Task: estimate the DFT-PBEsol result for cubic Nb$_4$CoIr$_3$Pb$_4$ [P-43m].
Answer: shear modulus (Hill average) 58.32 GPa, Young's modulus (Hill average) 156.9 GPa, highest zone-centre vibration of the computed cell 239.6 cm⁻¹, energy of mixing from NbIrPb and NbCoPb in the F-43m structure 7.881 meV/atom, Poisson's ratio (Hill average) 0.345 and longitudinal speed of sound in a polycrystal 4.382 km/s

Task: estimate the r2SCAN+SOC result for tetragonal Ti$_5$WZn$_2$ (100) [I4/mmm] (film thickness 9.0 Å).
Answer: density of states within about 0.2 eV of the Fermi level 1.382 states/eV per atom

Q: What does DFT (r2SCAN) give for substitutional tin on the titanium site (SnTi) in Ti$_2$GaN MAX phase (substitution level 1/16)?
A: The density of states within about 0.4 eV of the Fermi level is 0.422 states/eV per atom.

Task: estimate the PET-OMat-S (machine-learned potential) result for tetragonal PuTe$_2$ (001) [P4/nmm] (film thickness 8.7 Å).
Answer: surface energy 0.3 J/m2

Q: What does PET-MAD-S 1.6 (machine-learned potential) give for a neutral N interstitial in Nb3Mo3SnGe [R3] (32-atom cell, from the pure elements)?
A: The formation energy is 0.8 eV.

Task: estimate the PET-MAD-S 1.6 (machine-learned potential) result for rhombohedral SrCaIr$_3$Rh [R3m].
Answer: bulk modulus 146 GPa

Q: What does DFT (r2SCAN) give for BaTiSe3 [P3m1]?
A: The lattice constant a is 4.579 Å and the lattice constant c is 7.504 Å.

Task: estimate the optB86b-vdW result for substitutional zirconium on the molybdenum site (ZrMo) in α-MoO$_3$ [Pnma] (25% Zr substitution).
Answer: theoretical widest gap near the Fermi level 0.646 eV and theoretical gap between filled and empty levels 0.646 eV
Measurements on undoped MoO3 (Pnma) find a band gap of 2.9 eV (crystalline).

Q: What does vdW-DF-C09 give for cubic Hf$_2$CuGa [Fm-3m]?
A: The density of states within about 0.4 eV of the Fermi level is 0.515 states/eV per atom.

Task: estimate the DFT (LDA) result for Sc2Pd2Sn [P4/mbm] (remark: doubtful: it includes the strain energy of another functional's geometry).
Answer: formation energy -0.9 eV/atom

Q: What does r2SCAN+SOC give for cubic ScAuZnIn (110) [F-43m] (film thickness 7.0 Å) (remark: doubtful)?
A: The density of states within about 0.2 eV of the Fermi level is 0.576 states/eV per atom.

Q: What does BLYP+D3 give for triclinic LiCl$_2$ (100) [P-1] (film thickness 17.5 Å)?
A: The ionization energy is 6.7 eV.

Task: estimate the DFT-PBEsol result for the (110) surface of Ca8Ga2Si [C2/m] (9.9 Å film).
Answer: density of states within about 0.2 eV of the Fermi level 0.754 states/eV per atom

Q: What does HISS give for a sheet of ZrSnS2Se2 [Pmn21] (1 layer) (remark: doubtful)?
A: The electron affinity is 6.0 eV.

Task: estimate the MS-B86bl result for tetragonal MnAgAl$_2$ (110) [P4/mmm] (film thickness 3.9 Å) (remark: doubtful).
Answer: density of states within about 0.2 eV of the Fermi level 0.520 states/eV per atom

Task: estimate the hybrid DFT (HSE06) result for substitutional platinum on the nickel site (PtNi) (site 1 of 2) in triclinic Zr$_2$Ni$_2$P$_3$ [P-1] (substitution level 1/8).
Answer: density of states within about 0.4 eV of the Fermi level 0.299 states/eV per atom